Simulation summary

[r2SCAN+rVV10] amorphous Si3N4 with 4.3 NH2 and 4.3 NH per nm², reaction NH2* + H2O2 → OOH* + NH3 (surface group's replacement), slab area 1.16 nm² per cell (remark: its edge-sharing tetrahedra may be unusually reactive; one patch of a glass that a learned potential made): vacuum-aligned highest occupied eigenvalue of the slab in the final state without any gas-phase product = -4.89 eV, lowest unoccupied energy level of the product slab with respect to vacuum, without any gaseous by-product = -0.99 eV, change in slab dipole per cell along the outward normal from before to after the step, once any volatile product has left = -0.26 e Å